Simulation summary

At the DFT (LDA) level, tetragonal HfNbCoSi₂ (No. 119) shows a lowest optical phonon at the zone centre (negative if imaginary) of -131.9 cm⁻¹.
At the PET-OMAD-S (machine-learned potential) level, tetragonal HfNb₂N (No. 129) shows a lowest optical phonon at the zone centre (negative if imaginary) of 64.16 cm⁻¹.
At the DFT (LDA) level, Pb3CdS4 (P4/mmm) shows a lowest optical phonon at the zone centre (negative if imaginary) of -42.51 cm⁻¹.
According to BLYP+D3, trigonal GeGaSbSe (No. 156) (remark: doubtful: it relaxed to a cell whose proportions differ from the given one's by over 8%) has a lowest optical phonon at the zone centre (negative if imaginary) of 51.72 cm⁻¹.